Computed values

formula  symmetry  system  functional  result
FeSi-type CoSi  -  +1.5% shear strain between [001] and [110]  DFT-PBE  energy relative to the unstrained cell 0.915 meV/atom; shear stress 1.806 GPa
C3Nb3SiV  P3m1  -3% uniaxial strain along [1-100]  PET-OMAD-S (machine-learned potential)  energy relative to the unstrained cell 8.923 meV/atom; uniaxial stress, positive in tension -8.238 GPa
ordered Ga0.5Al0.5N  P4/mmm  +1.6% biaxial strain in the (001) plane  DFT-PBEsol  energy relative to the unstrained cell 5.484 meV/atom; mean in-plane stress, positive in tension 6.022 GPa
KLiNb2Se4  P-3m1  +3% uniaxial strain along [11-20], other dimensions held  SevenNet-0 (machine-learned potential)  energy relative to the unstrained cell 6.891 meV/atom; uniaxial stress, positive in tension 3.511 GPa
PbSSeSn  Pmm2  +4.5% shear strain between [010] and [100]  DFT-PBEsol  energy relative to the unstrained cell 2.728 meV/atom; shear stress 0.731 GPa
CrSe2  P6_3/mmc  +2% biaxial strain in the (0001) plane  r2SCAN+rVV10  energy relative to the unstrained cell 9.693 meV/atom; mean in-plane stress, positive in tension 4.011 GPa
NaCuSe  P4/nmm  +1% uniaxial strain along [110]  CHGNet 0.3.0 (machine-learned potential)  energy relative to the unstrained cell 0.168 meV/atom; uniaxial stress, positive in tension 0.286 GPa
Al4AsP2Sb  P-42m  -1.2% uniaxial strain along [110]  GFN1-xTB (tight binding)  energy relative to the unstrained cell 0.808 meV/atom; uniaxial stress, positive in tension -1.043 GPa
AlAs3Ga2  I-4m2  +2% uniaxial strain along [110]  GFN1-xTB (tight binding)  energy relative to the unstrained cell 1.629 meV/atom; uniaxial stress, positive in tension 1.140 GPa
layered α-AlLiO2  -  +2.4% biaxial strain in the (0001) plane, other dimensions held  DFT-PBEsol  energy relative to the unstrained cell 13.06 meV/atom; mean in-plane stress, positive in tension 10.85 GPa
BaO3Ti  Amm2  -1.6% uniaxial strain along [100]  PET-MAD-S 1.6 (machine-learned potential)  energy relative to the unstrained cell 2.138 meV/atom; uniaxial stress, positive in tension -3.254 GPa
Ga6Se7  P2_1/m  +1.5% biaxial strain in the (001) plane  DFT-PBEsol  energy relative to the unstrained cell 2.644 meV/atom; mean in-plane stress, positive in tension 1.410 GPa
ordered Hf0.75Zr0.25Se2  -  two-dimensional (2D) nanosheet, +0.75% biaxial strain in its plane  CHGNet 0.3.0 (machine-learned potential)  energy relative to the unstrained cell 0.563 meV/atom; mean in-plane stress, positive in tension 0.234 N/m
InO4ScZn  R3m  +1% biaxial strain in the (0001) plane  DFT-PBEsol  energy relative to the unstrained cell 2.293 meV/atom; mean in-plane stress, positive in tension 3.058 GPa
ordered Ga0.5Al0.5P  P-4m2  -1% biaxial strain in the (001) plane  GFN1-xTB (tight binding)  energy relative to the unstrained cell 1.430 meV/atom; mean in-plane stress, positive in tension -1.078 GPa
CuPt-ordered InGaAs2  R3m  +1% biaxial strain in the (0001) plane  MACE-MPA-0 (machine-learned potential)  energy relative to the unstrained cell 1.769 meV/atom; mean in-plane stress, positive in tension 1.041 GPa